DFT results

amorphous InGaZnO4 with a low mass density of 5.53 g cm⁻³, O atom (bonded to 1 Ga and 3 Zn; 3.49 Å from the defect) at an O vacancy holding one H (charge -1; as H on metal; the missing O was bonded to 1 In, 1 Ga and 1 Zn; nearest metals Zn at 1.8 Å, In at 2.4 Å, Ga at 2.8 Å, In at 2.9 Å and Zn at 3.0 Å) by DFT (r2SCAN) (remark: not checked against measurements; a learned potential made the glass; metals trap two of the electrons, and in HSE06 such forms are almost never as stable as charge +1; includes a lasting rearrangement of the glass; without the cell's charged background, about 0.2 eV higher per unit of positive charge; with the core hole its sign may differ) => initial-state O 1s core-level binding energy shift relative to the O average in the defect-free film 0.39 eV, O 1s BE shift (initial state only, same atom, defective minus pristine) -0.13 eV